optB88-vdW//r2SCAN+rVV10 run on bare C54-TiSi2(001), reaction [C4H9S]* + HfCl4 → Cl* + [C4H9S]HfCl3 at a full inhibitor layer of butanethiol (bound by BuSH → C4H9S* + H*; 5.1 per nm²), less one molecule per cell,, 1.57 nm² cell (remark: not checked against measurements; from a constrained structure, not a true saddle; the products lie above the transition state; the slab has a lower form; the top may be a constrained point on the way into the layer) finished: apparent barrier (transition state vs. separated reactants) = -0.07 eV
optB88-vdW//r2SCAN+rVV10 run on bare Ru(0001) surface, reaction Ru(cymene)(chd) → Ru(cymene)* + chd* (Ru(cymene)(chd) = (1,3-cyclohexadiene)(p-cymene)ruthenium) at a full inhibitor layer of acetylacetone (enol) (bound by Hacac → C5H7O2* + ½ H2; 2.5 per nm²), lateral cell area: 1.57 nm² (remark: not checked against measurements; from a constrained structure, not a true saddle; its electronic state is in doubt; the inhibitors move aside, over an unknown barrier) finished: apparent barrier (transition state vs. separated reactants) = 2.51 eV, activation barrier relative to the adsorbed state = 3.74 eV, transition-state destabilization by the inhibitor (positive if raised), inhibited minus uninhibited surface at their respective best sites = 4.57 eV